{"compound": "trigonal HfZr2C3", "space_group": "P-3m1, trigonal", "system": "(10-10) facet, 5.7 Å thick", "method": "r2SCAN", "WF [eV]": 3.77}
{"compound": "rhombohedral Ge3C", "space_group": "R-3m, rhombohedral", "system": "(11-20) facet, 9.1 Å thick", "method": "LDA", "WF [eV]": 4.46}